Computed values

| Compound | Symmetry | System | Theory | Result | measured |
|---|---|---|---|---|---|
| ordered ZnS0.5Te0.5 | R3m, no. 160 | - | DFT (PBEsol) | softest optical mode frequency at q = 0 (negative if unstable) 54.81 1/cm | - |
| TiSiO4 | C2, no. 5 | +2% biaxial strain in the (010) plane | rigid-ion Morse (force field) | strain energy per atom 2.121 meV atom⁻¹; mean biaxial stress (tension positive) 1.205 GPa | - |
| MnFeCoNi | Pmm2, no. 25 | - | DFT (PBEsol) | formation enthalpy 0.02 eV/atom | - |
| W4S7Se | P3m1 | +1% biaxial strain in the (0001) plane | GLLB-SC | direction-averaged hole mass mh (harmonic mean) 0.786 m0 | - |
| MnNi2Cl6 | - | sheet | DFT (PBE) | largest on-site spin moment 4.478 μB | - |
| Hf6AlSiC4 | P-6m2 | on the lattice of W6AlSiC4 | DFT (PBE) | D(E) averaged from about 0.4 eV below to about 0.4 eV above EF 0.256 states/eV per atom | - |
| InAl2As3 | P3m1, no. 156 | - | PET-MAD-S 1.6 (machine-learned potential) | formation enthalpy -0.51 eV/atom | - |
| Si5C7 | Cm, no. 8 | -0.5% biaxial strain in the (010) plane | DFT (PBEsol) | volume 10.3 Å³/atom | - |
| CsLaCl4 | R-3m | at 1.5 GPa | WC | theoretical Eg 4.23 eV | - |
| CoPdNi | P3m1, no. 156 | -1.5% biaxial strain in the (11-20) plane | EAM (force field) | volume 12.4 Å³/atom | - |
| Al3NP2 | P3m1, no. 156 | +1.5% biaxial strain in the (0001) plane | DFT (PBE) | volume 17.6 Å³/atom | - |
| LiNbO3 | R3, no. 146 | R3 order with 43% unlike pairs | DFT (PBEsol) | formation enthalpy -2.53 eV/atom | LiNbO3 (hexagonal, R3c): formation enthalpy -1365.2 kJ/mol (298 K) |